DFT results

Calculations on P substituting for O (site 1 of 4) in Ba4Ru3O10 (Cmce) (1 in 20) with PBEsol yield a density of states within about 0.4 eV of the Fermi level of 0.502 states/eV per atom, a spin polarisation near the Fermi level of -10.93 %, a net spin moment of the cell of 2.601 μB and a largest spin moment on one atom of 0.475 μB. Calculations on the (100) CrFe2Pd8 surface (No. 12) (slab thickness = 13.2 Å) with r2SCAN+rVV10 (remark: not the ground state) yield a net magnetic moment of 1.15 μB per atom. Calculations on a neutral Te vacancy (next to 2 Ga and 1 In) in InGaTe3 (P1) (30-atom cell) with r2SCAN yield a mean outward shift of the defect site's first shell of neighbours of -0.692 Å and a largest shift of a host atom of 1.586 Å. With HSE06, we obtain for FeNiSe4 (P21/c) a theoretical band gap of 0.00 eV.